| Formula | Symmetry | Case | Method | Result |
|---|---|---|---|---|
| TlI | Cmcm | (010) surface, ending in Tl over I | r²SCAN+rVV10 | change in distance of the outermost Tl atoms from the slab midplane on relaxation -0.07 Å |
| (100) rutile-type cobalt(II) fluoride surface | - | F termination above Co | r²SCAN+U | change in distance of the outermost F atoms from the slab midplane on relaxation 0.10 Å |